First-principles data

Q: What does r²SCAN give for a Zn atom (bonded to 4 O and 1 H; to 4 O without the defect; 1.81 Å from the defect) at an O vacancy holding two H (charge 0; as two H on metals; the missing O was bonded to 3 In and 1 Ga; nearest metals Ga at 1.9 Å, In at 2.3 Å, In at 2.4 Å, In at 2.8 Å and In at 3.6 Å) in low-density a-InGaZnO4 model with ρ = 5.53 g·cm⁻³ (remark: not checked against measurements; a learned potential made the glass; includes a lasting rearrangement of the glass; with the core hole its sign may differ)?
A: The initial-state ΔBE(Zn 1s) vs. the Zn mean in the defect-free film is -0.23 eV and the initial-state contribution to the Zn 1s binding energy shift, referenced to the same atom with no defect present is 0.09 eV.